PBEsol ΔSCF on r2SCAN geometries predicts that vanadium on the Al site in AlN (charge +2, atom: Al with 4 N at 1.87 to 1.98 Å, 3.1 Å from the defect) (remark: such values missed their lab check, which had only other elements) has an Al 2p core-level shift (CLS) referenced to the ideal bulk crystal of 1.11 eV.